Simulation summary

| Crystal | System | Functional | Remark | Base-10 logarithm of the unimolecular rate constant from the adsorbed state in s⁻¹ at 250 °C |
|---|---|---|---|---|
| dried amorphous SiO2, with strained, exposed Si and 1.4 free OH per nm² | reaction HfCl4 → HfCl3* + Cl* at a full inhibitor layer of aniline (bound by aniline → C6H6N* + H*; 1.4 per nm²), 1.45 nm² cell, gas at 10 Pa | transition-state theory on ωB97M-V//r2SCAN+rVV10 | not checked against measurements; an unconfirmed saddle; one patch of a glass that a learned potential made; the slab has a lower form; with estimated vibrations | -0.6 |